Calculated properties

At the RPBE level, a CaPt$_{2}$Al$_{2}$(1 0 3) slab [I4/mmm] shows a H adsorption energy (RPBE) of -0.20 eV.